Compound, Space group, System, Functional, Remark, Result
amorphous SiO2 bearing 2.1 trimethylsiloxy (OSiMe3) groups and 2.1 OH per nm², -, "C atom (in C5H8O2; bonded to O and 2 C, and to C of the surface) of reacted acetylacetone (enol) (turned into C6H11O2 (with CH3 from the slab, on Si)), coverage 0.69 per nm²", PBEsol ΔSCF on r2SCAN+rVV10 geometries, "not checked against measurements; one small patch, and a learned potential made the glass; the surface is metastable, as it has a lower form; other products may be lower", "C 1s core-electron binding energy shift (ΔCEBE) relative to C attached to O and 2 C in gas-phase 2,4-pentanedione, with bond lengths to heavy atoms of 1.25, 1.43 and 1.50 Å -1.35 eV"
H transfer to the surface (Si2H6* → SiH3SiH2* + H*) on the Si-terminated (112) slab of tetragonal MoSi2 with a preadsorbed Cl layer of 4.8 atoms nm⁻², -, 1.24 nm² cell, RPBE//rev-vdW-DF2, "the surface itself rearranges; the layer rearranges into a higher form than its reference, and a lower one may exist; only an estimate, as no saddle converged", "reverse reaction barrier with respect to separately adsorbed products 0.89 eV; transition-state energy relative to that on the clean surface, both referenced to the gas phase 0.79 eV"
pristine Rh(111), -, "band of the antisymmetric deformation of CH3 bonded to Al (mixed with the antisymmetric deformation of CH3 bonded to Al and Rh; 3 modes per cell) at the reacting site after the step AlMe3 → AlMe2* + Me*, 1.0 nm² cell", r2SCAN+rVV10, such values missed their lab check in r2SCAN+rVV10; the product may have lower forms, intensity-weighted ⟨ν̃_harm⟩ 1430 cm-1; harmonic band position after H → D exchange 1033 cm-1
ZrN, "Fm-3m, No. 225", "migration of the P interstitial, at rest P takes a site of N and pushes that atom out, at the highest saddle for diffusion in three dimensions, P next to 2 N and 2 Zr", r²SCAN, -, nearest P–N separation 1.88 Å; nearest P–Zr separation 2.24 Å; shortest distance from P to any N site of the undistorted host lattice 1.62 Å; P hop length 3.44 Å
amorphous In-Ga-Zn oxide (In:Ga:Zn = 1:4:1), -, "Zn atom (bonded to 4 O at 1.95 to 2.08 Å), defect-free, quenched sample 3", HSE06 on r2SCAN geometries, "such values missed their lab check; a learned potential made the glass; the sign means little, as η is near 1", ⁶⁷Zn quadrupole coupling constant (C_Q) 21.2 MHz
gaseous ZnH(OMe), -, name: hydrido(methoxo)zinc, G0W0@ωB97X-D3(BJ)//ωB97X-D3(BJ), not checked against measurements, "binding energy of occupied level 2 counted down from the HOMO, degenerate levels counted once 10.3 eV; binding energy of occupied level 3 counted down from the HOMO, degenerate levels counted once 12.2 eV; binding energy of occupied level 4 counted down from the HOMO, degenerate levels counted once 14.3 eV; binding energy of occupied level 5 counted down from the HOMO, degenerate levels counted once 15.1 eV; binding energy of occupied level 6 counted down from the HOMO, degenerate levels counted once 15.2 eV; binding energy of occupied level 7 counted down from the HOMO, degenerate levels counted once 17.6 eV"
InGaZnO4, "P2/m, No. 10", "N_O–V_In complex, Ga and Zn ordered in rows, charge -1, spin 1/2, on the In site with 6 O at a mean 2.19 Å and the O site with 1 Ga and 3 In at a mean 2.15 Å, about C1 symmetry, nucleus: N with 1 O at 1.35 Å, 1 Ga at 2.00 Å and 1 In at 2.23 Å, part of the defect and with the most spin", r2SCAN on HSE06 geometries, this charge is never the stable one, Voronoi spin population of the atom 0.691 electrons
Si0.5Ge0.5(100)-(2×1):Cl with one Cl per dimer atom, -, "C atom (in C4H10Al; bonded to 2 H, C and Al; one of 2 alike) of reacted AlEt3 (split into C4H10AlCl (with Cl from the slab, with no bond to the surface) and C2H5 (on Si)), coverage 0.82 per nm²", r2SCAN ΔSCF on r2SCAN+rVV10 geometries, not checked against measurements; one random arrangement of the alloy; other products may be lower, "ΔBE(C 1s) vs. C bonded to 2 H, C and Al in AlEt3(g) -1.01 eV; ΔE_IS(C 1s) relative to C bonded to 2 H, C and Al in gaseous AlEt3 0.19 eV; final-state relaxation contribution to the C 1s XPS shift relative to C bonded to 2 H, C and Al in the gas-phase AlEt3 molecule -1.20 eV"
interstitial Cu atom in the vicinity of the SiO2/Si3N4 interface, -, "0.5 Å into the amorphous SiO2 from interface 2, bonded to 2 N + 2 O at charge +2, bonded to 1 N + 1 O + 2 Si at charge -1", TASK, one site in one model; a metastable level in HSE06; its depth differs with its charge; the same calculation in HSE06 missed its lab check, Fermi level above the amorphous Si3N4 VBM at which charge states +1 and 0 have equal formation energy 2.44 eV
monoclinic HfO2, -, "Ti_Hf–Zr_Hf complex, charge -1, spin 1/2, about C1 symmetry, nucleus: O with 2 Hf at 2.03 to 2.04 Å and 1 Ti at 2.06 Å, 2.06 Å from the atom with the most spin", HSE, -, a_iso(¹⁷O) 2.86 MHz; uniaxial hyperfine constant b of the oxygen-17 nucleus (A∥ = a + 2b) -1.03 MHz; ¹⁷O C_Q 0.64 MHz; η_Q 0.78; Voronoi spin population of the atom -0.001 electrons; p-projected spin magnetization within the atom's PAW sphere -0.007 electrons
a-InGaZnO (In:Ga:Zn = 10:1:1), -, "O atom (bonded to 2 In and 1 Ga; 2.40 Å from the defect) at an O vacancy holding one H (charge -1; as H on metal; the missing O was bonded to 3 In; nearest metals In at 1.8 Å, In at 2.2 Å, In at 2.2 Å, In at 2.9 Å and In at 3.6 Å)", r²SCAN, "such values missed their lab check; a learned potential made the glass; it may ionize in a larger cell; metals trap two of the electrons, and in HSE06 such forms are almost never as stable as charge +1", ¹⁷O C_Q 3.48 MHz; asymmetry parameter η of the electric field gradient tensor 0.53
amorphous In-Zn-O with In:Zn = 2:1, -, "14 O atoms (those within 4 Å of the defect) at an O vacancy holding one H (charge +1; as H on metal; the missing O was bonded to 3 In and 1 Zn; nearest metals In at 2.3 Å, In at 2.4 Å, In at 2.4 Å, Zn at 2.7 Å and In at 2.9 Å)", r²SCAN, "not checked against measurements; a learned potential made the glass; the structure isn't a minimum in HSE06; includes a lasting rearrangement of the glass; without the cell's charged background, about 0.2 eV higher per unit of positive charge", average initial-state O 1s BE shift vs. the same atoms in the defect-free cell -0.17 eV
clean GaN(10-10), -, "reaction PH3(g) → PH2* + H* (dissociative adsorption; PH2 goes to the Ga atom and H to the N atom) at two top atoms that face each other across a trough (bare Ga and bare N), 1.32 nm² cell", HSE06-D3(BJ)//r2SCAN+rVV10, not checked against measurements, "energy of adsorption before reaction, with negative values for bound states -1.13 eV; reaction energy relative to the separated reactants -2.05 eV"
an extra Zn atom in amorphous Ga2O3, -, Fermi level at mid-gap, r²SCAN, not checked against measurements; a learned potential made the glass, q of the most stable charge state 2 e
wurtzite AlN, P63mc, "Ti on Al's site next to Zr on Al's site, charge 0, spin 1, about Cs symmetry", HSE, the ground state is unsure, total spin population on the Al atoms 0.19 electrons; total spin population on the N atoms 0.32 electrons; total spin population on the Ti atoms 1.10 electrons; total spin population on the Zr atoms 0.40 electrons
dissociation of adsorbed Si2H6 into 2 SiH3* on Si-terminated tetragonal WSi2(112) precovered with 8.0 Cl atoms nm⁻², -, 1.24 nm² cell, harmonic transition-state theory on optB88-vdW//rev-vdW-DF2, "the same calculation in rev-vdW-DF2 missed its lab check on clean surfaces' barriers; the surface itself rearranges; the layer has a lower arrangement that the search missed; may include a further rebuilding of the surface; no saddle, and the path may rise further", log10 k_f(200 °C) in s⁻¹ -16.5; log10 k_f(300 °C) in s⁻¹ -11.1; log10 k_f(400 °C) in s⁻¹ -7.3
"thermal ALD of CuAl2 on Al/Cu-terminated θ-CuAl2(101) from Cu(hfac)(cod), then Al(N(CH3)2)3, then H2", -, "doses: 10 Pa for 2 s then 100 Pa for 10 s then 100 Pa for 10 s, with 5 s purges, cod: 1,5-cyclooctadiene, hfac: hexafluoroacetylacetonate", a mean-field microkinetic model on optB88-vdW//rev-vdW-DF2 (worse than guessing on published processes), "this model missed its lab check; the precursor already loosens a ligand as it lands; the model has no sink for the precursor's carbon, so any that stays limits growth; saturation is unsure, as dense layers rebuild the surface; no growth of CuAl2, with solid C favoured; that may be false, as this functional puts deposition too far uphill", net areal density of Al atoms added per cycle at 200 °C 0.00 atoms/nm²; net areal density of Cu atoms added per cycle at 200 °C 0.00 atoms/nm²
amorphous Ga-Zn-O with Ga:Zn = 1:5, -, "Zn atom (bonded to 4 O; to 5 O without the defect; 3.20 Å from the defect) at an O vacancy holding two H (charge 0; as two H on metals; the missing O was bonded to 1 Ga and 3 Zn; nearest metals Ga at 1.8 Å, Zn at 2.0 Å, Zn at 2.7 Å, Zn at 2.8 Å and Zn at 3.1 Å)", HSE06 on r2SCAN geometries, such values missed their lab check; a learned potential made the glass, ⁶⁷Zn quadrupole coupling constant (C_Q) -17.7 MHz
ZrSiO4, "I41/amd, No. 141", "Y_Zr–Y_Zr complex, in its lowest form at each charge", HSE, the spin is unsure; the supercell may bias an open shell's anisotropy; not checked against measurements, "dE_f/dε for biaxial strain in the (001) plane, tension positive, q = 0 -343 meV/%; strain derivative of the defect formation energy for uniaxial stress along [100] (tensile strain positive), charge state 0, minimum over defect orientations -212 meV/%; highest slope of formation energy vs. tensile strain among defect orientations, uniaxial stress along [100], charge 0 -116 meV/%"
"clean diamond C(100)(2×1), symmetric-dimer reconstruction", -, "C atom (in CH3; bonded to 3 H, and to C of the surface) of reacted AlMe2Cl (split into CH2AlCl (on C), CH3 (on C) and H (on C)), coverage 0.99 per nm²", r2SCAN ΔSCF on r2SCAN+rVV10 geometries, "its lab check passed, but had no case like this; other products may be lower", BE(C 1s) relative to E_vac of the surface prior to adsorption (single-line experimental calibration) 290.39 eV; E_B(C 1s) − E_B(substrate C 1s) -0.56 eV; C 1s BE shift from the substrate line (initial-state part only) -1.38 eV; ΔBE_final(C 1s) vs. substrate peak 0.82 eV
hexagonal La2O3, P-3m1, In on La's site, HSE, a further charge may be stable, q_min (lowest stable charge state) -2 e
perovskite SrZrO3 with 2 Hf for Zr in 8 formula units, -, "one quasi-random cell, stress-free, space group P21/m, pseudocubic axes a ≤ b ≤ c", LDA, the same calculation in r2SCAN+rVV10 missed its lab check, frequency of the soft mode polarized along a 110 cm-1; wavenumber of the soft transverse optical phonon polarised along b 151 cm-1; c-axis soft-mode frequency 151 cm-1; relative contribution of the soft mode to the lattice dielectric constant along a 0.13; soft-mode fraction of the ionic dielectric constant along b 0.13; soft-mode fraction of the ionic dielectric constant along c 0.11
"yttrium- and tungsten-codoped HfO2, space group Pbcn (No. 60), cation-site fractions 12.5% Y and 6.25% W", -, "stress-free, one quasi-random Hf26Y4W2O64 cell", GGA-PBEsol, not checked against measurements, short lattice constant of the pseudocubic cell 4.945 Å; second-longest pseudocubic lattice parameter 5.215 Å; longest pseudocubic lattice constant 5.728 Å
gaseous Htfac, -, name: trifluoroacetylacetone (enol), G0W0@ωB97X-D3(BJ)//ωB97X-D3(BJ), -, "binding energy of occupied level 1 counted down from the HOMO, degenerate levels counted once 10.1 eV; binding energy of occupied level 2 counted down from the HOMO, degenerate levels counted once 10.7 eV; binding energy of occupied level 3 counted down from the HOMO, degenerate levels counted once 13.4 eV; binding energy of occupied level 4 counted down from the HOMO, degenerate levels counted once 13.9 eV; binding energy of occupied level 5 counted down from the HOMO, degenerate levels counted once 14.4 eV; binding energy of occupied level 6 counted down from the HOMO, degenerate levels counted once 14.8 eV"